Crystal; Symmetry; System; Theory; Remark; Result
surface reaction NiCl₂(ads) → NiCl(ads) + Cl(ads) on NiAl(110) (Al/Ni termination, Al precoverage 12.8 nm⁻²); -; slab cell with a surface area of 0.94 nm²; RPBE//rev-vdW-DF2; "this method puts whole depositions too far uphill; it may split as it lands; the surface itself rearranges"; ΔrE for separately adsorbed species -0.05 eV
amorphous In-Ga oxide (In:Ga = 1:1); -; "O atom (bonded to 3 In and 1 Ga; to 2 In and 1 Ga without the defect; 3.29 Å from the defect) at interstitial H (charge +1; as a hydroxyl; nearest metals Ga at 2.3 Å, Ga at 2.5 Å, In at 2.7 Å, In at 2.8 Å and Ga at 3.3 Å)"; HSE06 on r²SCAN geometries; "such values missed their lab check; a learned potential made the glass; includes a lasting rearrangement of the glass"; C_Q(¹⁷O) 2.26 MHz
metathesis reaction Ga(CH₃)₃ + GeH₄ → GaH(CH₃)₂ + GeH₃CH₃ in the gas phase; -; -; ωB97X-D3(BJ); -; "Ga-H distance (new bond, first product) 1.58 Å; first-product Mayer bond order for the newly created Ga–H bond 0.94; first product's Hirshfeld charge on gallium 0.47 e; length of the newly formed Ge–C bond in the second product 1.95 Å; Mayer bond order between the newly bonded Ge and C atoms in the second product 1.06; q(Ge) (Hirshfeld, second product) 0.28 e"
Ir(111) with 8.8 F per nm² on its terrace; -; etch step *IrF5 + *F → IrF6(g) (the Ir is an adatom, and takes F from the terrace), 1.02 nm² cell; rev-vdW-DF2//r²SCAN+rVV10; "not checked against measurements; the path was followed in a higher electronic state"; energy change of the surface reaction up to the adsorbed products, without desorption 0.58 eV
α-cristobalite SiO₂(101) surface with 4.9 single silanols/nm²; -; etch step (*O)3Si(NH2) + H2O(g) → (*O)2Si(NH2)(OH) + *OH (H2O breaking the Si-O back bond), A_cell = 1.63 nm²; HSE06-D3(BJ)//r²SCAN+rVV10 with a CCSD(T) cluster correction; not checked against measurements; E_ads of the reactant (negative if bound) -0.68 eV
regular Hf–O bond, near-interface, HfO₂ on Ge(001); -; 1.8 Å into the amorphous HfO2 from interface 1, the upper (001) face of Ge against HfO2, total charge 0, reaction: Hf-O + H2 → Hf-H + H-O; HISS; "one path at one site in one model; an end point may not be fully relaxed; not checked against measurements"; "initial-state energy relative to the isolated neutral site and gas-phase H₂ 0.27 eV; final-state energy relative to the isolated neutral site and gas-phase H₂ 1.40 eV"
pristine (110) face of RuAl; -; ordered monolayer of the thiol C6H6S (R-SH → RS* + ½ H2, R = phenyl), 3.19 × 10¹⁴ molecules/cm², 2 per cell; rev-vdW-DF2; "this kind of calculation missed its lab check; r2SCAN+rVV10's magnetism here may be an artefact; such tilts were far too large; a ring has leant over, and binds through its carbons"; average chain tilt angle with respect to the surface normal 64 °
beta-trisilicon tetranitride; P6₃/m; point defect H_N, H_N on the 2c site (3-fold axis), q = -2, relaxed to H_i beside V_N, phonon–carrier scattering neglected, 1e20 cm^-3, directional average; r²SCAN + T-matrix and Boltzmann transport; "this method missed its lab check on dopants that give free carriers; the defect's scattering is probably a little low; this method makes the pure crystal's conductivity far too high"; phonon thermal conductivity at 300 K with defect-induced force-constant changes but no mass difference 84.8 W/m·K